DFT results

According to DFT (r2SCAN), cubic CdErNi<sub>4</sub> in F-43m has a Ni–Ni nearest-neighbor distance of 2.43 Å, a NN Er–Ni separation of 2.87 Å and a NN Ni–Cd separation of 2.87 Å.
At the DFT (r2SCAN) level, trigonal As<sub>4</sub>BaMg<sub>5</sub> in P-3m1 shows a NN Mg–As separation of 2.65 Å and a NN Ba–As separation of 3.33 Å.
According to r²SCAN+rVV10, Bi3AlSe6 in Cmc21 has a NN Al–Se separation of 2.36 Å and a NN Bi–Se separation of 2.85 Å.
According to DFT (r2SCAN), HfFeRh4Zn2 in P4/mmm has a NN Fe–Rh separation of 2.60 Å, a NN Rh–Zn separation of 2.60 Å and a NN Hf–Rh separation of 2.68 Å.
According to DFT (r2SCAN), tetragonal F<sub>6</sub>NaTlZn<sub>2</sub> in P4/mmm has a NN Zn–F separation of 1.98 Å, a NN Na–F separation of 2.77 Å and a NN Tl–F separation of 2.86 Å.
At the r²SCAN+rVV10 level, monoclinic ordered Na<sub>1.5</sub>Li<sub>0.5</sub>PuSe<sub>3</sub> in C2/m shows a NN Pu–Se separation of 2.81 Å, a NN Li–Se separation of 2.88 Å and a NN Na–Se separation of 2.95 Å.
According to DFT (r2SCAN), tetragonal Ca<sub>2</sub>Ge<sub>4</sub>Ir<sub>3</sub>Pt in P-4m2 has a NN Ir–Ge separation of 2.44 Å, a NN Pt–Ge separation of 2.52 Å and a NN Ca–Ir separation of 3.19 Å.
According to DFT (r2SCAN), hexagonal Rh<sub>2</sub>SbZr in P6<sub>3</sub>/mmc has a NN Rh–Sb separation of 2.63 Å and a NN Rh–Zr separation of 2.88 Å.
At the r²SCAN+rVV10 level, monoclinic Cl<sub>2</sub>F<sub>4</sub>HfTl<sub>2</sub> in C2/m shows a NN Hf–F separation of 1.99 Å, a NN Hf–Cl separation of 2.49 Å and a NN Tl–F separation of 2.82 Å.
According to r²SCAN+rVV10, monoclinic CuPd<sub>2</sub>Sr<sub>6</sub> in C2/m has a NN Sr–Pd separation of 3.01 Å and a NN Sr–Cu separation of 3.06 Å.
At the r²SCAN+rVV10 level, monoclinic LiS<sub>4</sub>TaTl<sub>2</sub> in C2 shows a NN Ta–S separation of 2.27 Å, a NN Li–S separation of 2.43 Å and a NN Tl–S separation of 3.04 Å.
At the r²SCAN+rVV10 level, monoclinic C<sub>5</sub>H<sub>7</sub>Cl<sub>3</sub>N<sub>2</sub>O in P2<sub>1</sub>/c shows a NN H–Cl separation of 2.12 Å.
At the DFT (r2SCAN) level, LaCuMg2Se4 in Cmcm shows a NN Cu–Se separation of 2.40 Å, a NN Mg–Se separation of 2.68 Å and a NN La–Se separation of 3.01 Å.
At the r²SCAN+rVV10 level, orthorhombic Br<sub>4</sub>CsPdTl in Pmmm shows a NN Pd–Br separation of 2.46 Å, a NN Tl–Br separation of 3.41 Å and a NN Cs–Br separation of 3.61 Å.
According to r²SCAN+rVV10, triclinic C<sub>26</sub>H<sub>42</sub>Si<sub>2</sub> in P-1 has a NN C–H separation of 1.09 Å, a C–C nearest-neighbor distance of 1.23 Å and a NN Si–C separation of 1.84 Å.
At the DFT (r2SCAN) level, orthorhombic Hf<sub>3</sub>NZr<sub>6</sub> in Cmc2<sub>1</sub> shows a NN Hf–N separation of 2.21 Å, a NN Zr–N separation of 2.25 Å, a NN Hf–Zr separation of 3.14 Å and a Zr–Zr nearest-neighbor distance of 3.15 Å.